Calculated properties

* Fe₃Zn₃As₄ (space group No. 115): r2SCAN+rVV10 total magnetic moment per atom 0.00 μB per atom
* SiTeSe (space group No. 15): r2SCAN+rVV10 total magnetic moment per atom 0.00 μB per atom
* TeO₂F₂ (space group No. 109): r2SCAN average volume per atom 12.2 Å^3/atom
* LaYGa₂O₆ (space group No. 31): r2SCAN heat of formation -2.97 eV per atom
* Tl₄Ag₂Hg₅Te₈ (space group No. 2): PBEsol heat of formation -0.14 eV per atom
* Mn₂PdGa₈ (space group No. 123): r2SCAN calculated density 6.90 g/cm3, E_hull (compound itself excluded from the hull) 26 meV per atom, cohesive energy (E_coh) 3.24 eV per atom, DOS(E_F) 0.26 per eV per atom
* NaCaBi(210) (space group No. 129): r2SCAN surface energy per unit area 0.49 J/m^2
* Nb2VO7 (space group P21/c): r2SCAN+U+rVV10 largest atomic magnetic moment 0.75 Bohr magnetons, μ_0M_s 0.00 T, energy of the lowest non-ferromagnetic order relative to the ferromagnetic state -7 meV per magnetic atom